DFT results

Hg4Mg3Se7 (space group R3m), R3m ordering, 43% unlike pairs by PBEsol -> energy difference ΔE with respect to the R3m arrangement having 14% dissimilar-atom pairs 3.256 meV/atom
Al3GaInSb5 (space group R3m), R3m ordering, 29% unlike pairs by PET-MAD-S 1.6 (machine-learned potential) -> energy difference ΔE with respect to the R3m arrangement having 14% dissimilar-atom pairs -0.233 meV/atom
Cd5SSeTe3 (space group R3m), R3m ordering, 21% unlike pairs by SevenNet-l3i5 (machine-learned potential) -> energy difference ΔE with respect to the R3m arrangement having 14% dissimilar-atom pairs 0.990 meV/atom
GaAl3BAs5 (space group R3m), R3m order with 7% unlike pairs by r2SCAN -> energy difference ΔE with respect to the R3m arrangement having 14% dissimilar-atom pairs 5.035 meV/atom